DFT results

We ran LAK ΔSCF on r2SCAN geometries on a random atom in low-density amorphous InGaZnO₄ (4.75 g/cm³) (defect-free) (remark: not checked against measurements; a learned potential made the glass) and found that its core-level Zn 2p binding-energy shift (relative to its element's mean in the defect-free film, mean over the 4 sites where it's bonded to 3 O) is 0.54 eV and its core-level Zn 2p binding-energy shift (relative to its element's mean in the defect-free film, mean over the 12 sites where it's bonded to 4 O) is -0.19 eV.